transition-state theory with Eckart tunneling on r2SCAN-D4//ωB97X-D3(BJ) gives the gas-phase ligand exchange SiH3N(CH3)2 + SiH2I2 → SiH3I + SiH2IN(CH3)2 (remark: not checked against measurements) a log₁₀ of the rate coefficient in cm³ molecule⁻¹ s⁻¹ at 100 °C in the high-pressure limit of -23.3, a log₁₀ of the rate coefficient in cm³ molecule⁻¹ s⁻¹ at 200 °C in the high-pressure limit of -21.7, a log₁₀ of the rate coefficient in cm³ molecule⁻¹ s⁻¹ at 300 °C in the high-pressure limit of -20.7 and a log₁₀ of the rate coefficient in cm³ molecule⁻¹ s⁻¹ at 400 °C in the high-pressure limit of -19.9.

transition-state theory with Eckart tunneling on PW6B95-D3(BJ)//ωB97X-D3(BJ) predicts that the gas-phase ligand exchange Pt(MeCp)(CH3)3 + SiH2I2 → Pt(MeCp)(CH3)2I + SiH2ICH3 (remark: not checked against measurements; part of the path wasn't followed, so the barrier may be higher) has a log₁₀ of the rate coefficient in cm³ molecule⁻¹ s⁻¹ at 100 °C in the high-pressure limit of -35.1, a log₁₀ of the rate coefficient in cm³ molecule⁻¹ s⁻¹ at 200 °C in the high-pressure limit of -31.2, a log₁₀ of the rate coefficient in cm³ molecule⁻¹ s⁻¹ at 300 °C in the high-pressure limit of -28.7 and a log₁₀ of the rate coefficient in cm³ molecule⁻¹ s⁻¹ at 400 °C in the high-pressure limit of -26.9.

transition-state theory with Eckart tunneling on r2SCAN-D4//ωB97X-D3(BJ) gives the gas-phase abstraction Ni(acac)2 + H → Ni(CH3C(O)CHC(CH2)O)(acac) + H2 (acac: acetylacetonate) (remark: not checked against measurements; a ground state's spin is unsure) a log₁₀ of the rate coefficient in cm³ molecule⁻¹ s⁻¹ at 100 °C in the high-pressure limit of -11.1, a log₁₀ of the rate coefficient in cm³ molecule⁻¹ s⁻¹ at 200 °C in the high-pressure limit of -11.0, a log₁₀ of the rate coefficient in cm³ molecule⁻¹ s⁻¹ at 300 °C in the high-pressure limit of -10.9 and a log₁₀ of the rate coefficient in cm³ molecule⁻¹ s⁻¹ at 400 °C in the high-pressure limit of -10.9.

transition-state theory with Eckart tunneling on r2SCAN-D4//ωB97X-D3(BJ) predicts that the gas-phase protolysis Rh(cod)Cp + N2H4 → Rh(NH2NH)(cod) + CpH (cod: 1,5-cyclooctadiene) (remark: the same calculation in ωB97M-V missed its lab check on rates) has a log₁₀ of the rate coefficient in cm³ molecule⁻¹ s⁻¹ at 100 °C in the high-pressure limit of -28.6, a log₁₀ of the rate coefficient in cm³ molecule⁻¹ s⁻¹ at 200 °C in the high-pressure limit of -25.7, a log₁₀ of the rate coefficient in cm³ molecule⁻¹ s⁻¹ at 300 °C in the high-pressure limit of -23.7 and a log₁₀ of the rate coefficient in cm³ molecule⁻¹ s⁻¹ at 400 °C in the high-pressure limit of -22.4.

transition-state theory with Eckart tunneling on PW6B95-D3(BJ)//ωB97X-D3(BJ) gives the gas-phase reaction HfCp2Cl2 + SiH3OH → Hf(OSiH3)Cp2Cl + HCl (second reactant: a molecular model of a lone silanol, in its smallest model; surface modeled: silica) (remark: not checked against measurements) a log₁₀ of the rate coefficient in cm³ molecule⁻¹ s⁻¹ at 100 °C in the high-pressure limit of -16.3, a log₁₀ of the rate coefficient in cm³ molecule⁻¹ s⁻¹ at 200 °C in the high-pressure limit of -16.1, a log₁₀ of the rate coefficient in cm³ molecule⁻¹ s⁻¹ at 300 °C in the high-pressure limit of -15.9 and a log₁₀ of the rate coefficient in cm³ molecule⁻¹ s⁻¹ at 400 °C in the high-pressure limit of -15.7.

transition-state theory with Eckart tunneling on r2SCAN-D4//ωB97X-D3(BJ) gives the gas-phase abstraction pathway from B(CH3)3 + H to B(CH2)(CH3)2 + H2 a log₁₀ of the rate coefficient in cm³ molecule⁻¹ s⁻¹ at 100 °C in the high-pressure limit of -10.3, a log₁₀ of the rate coefficient in cm³ molecule⁻¹ s⁻¹ at 200 °C in the high-pressure limit of -10.2, a log₁₀ of the rate coefficient in cm³ molecule⁻¹ s⁻¹ at 300 °C in the high-pressure limit of -10.1 and a log₁₀ of the rate coefficient in cm³ molecule⁻¹ s⁻¹ at 400 °C in the high-pressure limit of -10.0.

transition-state theory with Eckart tunneling on r2SCAN-D4//ωB97X-D3(BJ) gives the gas-phase reaction Al(CH3CH(CH3)O)(CH3)2 + Si(CH3)(OSiH3)3 → Al(CH3)3 + Si(OSiH3)3(OCH(CH3)2) (second reactant: a molecular model of a methyl; surface modeled: a low-k organosilicate) (remark: not checked against measurements; another of the model's groups binds in the highest saddle, which may lie too low) a log₁₀ of the rate coefficient in cm³ molecule⁻¹ s⁻¹ at 100 °C in the high-pressure limit of -25.7, a log₁₀ of the rate coefficient in cm³ molecule⁻¹ s⁻¹ at 200 °C in the high-pressure limit of -24.1, a log₁₀ of the rate coefficient in cm³ molecule⁻¹ s⁻¹ at 300 °C in the high-pressure limit of -23.0 and a log₁₀ of the rate coefficient in cm³ molecule⁻¹ s⁻¹ at 400 °C in the high-pressure limit of -22.2.

transition-state theory with Eckart tunneling on PW6B95-D3(BJ)//ωB97X-D3(BJ) gives the gas-phase reaction C6H5NH2 + SiH(OSiH3)3 → H2 + Si(OSiH3)3(NHC6H5) (second reactant: a molecular model of a hydride; surface modeled: silica) (remark: not checked against measurements) a log₁₀ of the rate coefficient in cm³ molecule⁻¹ s⁻¹ at 100 °C in the high-pressure limit of -37.0, a log₁₀ of the rate coefficient in cm³ molecule⁻¹ s⁻¹ at 200 °C in the high-pressure limit of -32.8, a log₁₀ of the rate coefficient in cm³ molecule⁻¹ s⁻¹ at 300 °C in the high-pressure limit of -30.0 and a log₁₀ of the rate coefficient in cm³ molecule⁻¹ s⁻¹ at 400 °C in the high-pressure limit of -28.0.

transition-state theory with Eckart tunneling on PBE0-D3(BJ)//ωB97X-D3(BJ) gives the gas-phase conversion of In(CH3)3 to In(SiCl3)(CH3)2 via silylation by SiHCl3 with release of CH4 (remark: not checked against measurements) a log₁₀ of the rate coefficient in cm³ molecule⁻¹ s⁻¹ at 100 °C in the high-pressure limit of -29.5, a log₁₀ of the rate coefficient in cm³ molecule⁻¹ s⁻¹ at 200 °C in the high-pressure limit of -26.6, a log₁₀ of the rate coefficient in cm³ molecule⁻¹ s⁻¹ at 300 °C in the high-pressure limit of -24.6 and a log₁₀ of the rate coefficient in cm³ molecule⁻¹ s⁻¹ at 400 °C in the high-pressure limit of -23.1.

transition-state theory with Eckart tunneling on CCSD(T)//ωB97X-D3(BJ) gives the gas-phase abstraction pathway from SiH(CH3)3 + O to SiH(CH2)(CH3)2 + OH (remark: this method's rates of abstraction were about tenfold off measurements) a log₁₀ of the rate coefficient in cm³ molecule⁻¹ s⁻¹ at 100 °C in the high-pressure limit of -15.6, a log₁₀ of the rate coefficient in cm³ molecule⁻¹ s⁻¹ at 200 °C in the high-pressure limit of -14.9, a log₁₀ of the rate coefficient in cm³ molecule⁻¹ s⁻¹ at 300 °C in the high-pressure limit of -14.3 and a log₁₀ of the rate coefficient in cm³ molecule⁻¹ s⁻¹ at 400 °C in the high-pressure limit of -13.9.

transition-state theory with Eckart tunneling on ωB97M-V//ωB97X-D3(BJ) predicts that the gas-phase oxidative-addition pathway from RhCl(PF3)2 + NH3 to RhH(NH2)Cl(PF3)2 (remark: this method missed its lab check on rates; may be far slower at low pressure; the pair may be trapped as a complex) has a log₁₀ of the rate coefficient in cm³ molecule⁻¹ s⁻¹ at 100 °C in the high-pressure limit of -21.7, a log₁₀ of the rate coefficient in cm³ molecule⁻¹ s⁻¹ at 200 °C in the high-pressure limit of -20.0, a log₁₀ of the rate coefficient in cm³ molecule⁻¹ s⁻¹ at 300 °C in the high-pressure limit of -18.9 and a log₁₀ of the rate coefficient in cm³ molecule⁻¹ s⁻¹ at 400 °C in the high-pressure limit of -18.0.

transition-state theory with Eckart tunneling on PBE0-D3(BJ)//ωB97X-D3(BJ) gives the gas-phase ligand exchange Pt(MeCp)(CH3)3 + BH3 → PtH(MeCp)(CH3)2 + BH2CH3 (remark: not checked against measurements) a log₁₀ of the rate coefficient in cm³ molecule⁻¹ s⁻¹ at 100 °C in the high-pressure limit of -21.3, a log₁₀ of the rate coefficient in cm³ molecule⁻¹ s⁻¹ at 200 °C in the high-pressure limit of -19.8, a log₁₀ of the rate coefficient in cm³ molecule⁻¹ s⁻¹ at 300 °C in the high-pressure limit of -18.7 and a log₁₀ of the rate coefficient in cm³ molecule⁻¹ s⁻¹ at 400 °C in the high-pressure limit of -18.0.

transition-state theory with Eckart tunneling on PBE0-D3(BJ)//ωB97X-D3(BJ) predicts that the bimolecular gas-phase exchange Si(CH3)4 + Si2H6 → SiH(CH3)3 + CH3SiH2SiH3 (remark: not checked against measurements) has a log₁₀ of the rate coefficient in cm³ molecule⁻¹ s⁻¹ at 100 °C in the high-pressure limit of -53.4, a log₁₀ of the rate coefficient in cm³ molecule⁻¹ s⁻¹ at 200 °C in the high-pressure limit of -45.1, a log₁₀ of the rate coefficient in cm³ molecule⁻¹ s⁻¹ at 300 °C in the high-pressure limit of -39.7 and a log₁₀ of the rate coefficient in cm³ molecule⁻¹ s⁻¹ at 400 °C in the high-pressure limit of -35.9.

transition-state theory with Eckart tunneling on r2SCAN-D4//ωB97X-D3(BJ) gives the gas-phase silylation TaCl5 + SiH2Cl2 → Ta(SiHCl2)Cl4 + HCl (remark: not checked against measurements) a log₁₀ of the rate coefficient in cm³ molecule⁻¹ s⁻¹ at 100 °C in the high-pressure limit of -34.4, a log₁₀ of the rate coefficient in cm³ molecule⁻¹ s⁻¹ at 200 °C in the high-pressure limit of -30.1, a log₁₀ of the rate coefficient in cm³ molecule⁻¹ s⁻¹ at 300 °C in the high-pressure limit of -27.4 and a log₁₀ of the rate coefficient in cm³ molecule⁻¹ s⁻¹ at 400 °C in the high-pressure limit of -25.4.

transition-state theory with Eckart tunneling on PBE0-D3(BJ)//ωB97X-D3(BJ) predicts that the gas-phase protolysis NiCp2 + HCOOH → Ni(HCOO)Cp + CpH (remark: the same calculation in ωB97M-V missed its lab check on rates) has a log₁₀ of the rate coefficient in cm³ molecule⁻¹ s⁻¹ at 100 °C in the high-pressure limit of -21.3, a log₁₀ of the rate coefficient in cm³ molecule⁻¹ s⁻¹ at 200 °C in the high-pressure limit of -19.8, a log₁₀ of the rate coefficient in cm³ molecule⁻¹ s⁻¹ at 300 °C in the high-pressure limit of -18.7 and a log₁₀ of the rate coefficient in cm³ molecule⁻¹ s⁻¹ at 400 °C in the high-pressure limit of -18.0.

transition-state theory with Eckart tunneling on PBE0-D3(BJ)//ωB97X-D3(BJ) predicts that the bimolecular gas-phase exchange SnCl2 + Si2H6 → SnHCl + SiH3SiH2Cl (remark: not checked against measurements) has a log₁₀ of the rate coefficient in cm³ molecule⁻¹ s⁻¹ at 100 °C in the high-pressure limit of -23.4, a log₁₀ of the rate coefficient in cm³ molecule⁻¹ s⁻¹ at 200 °C in the high-pressure limit of -21.5, a log₁₀ of the rate coefficient in cm³ molecule⁻¹ s⁻¹ at 300 °C in the high-pressure limit of -20.3 and a log₁₀ of the rate coefficient in cm³ molecule⁻¹ s⁻¹ at 400 °C in the high-pressure limit of -19.4.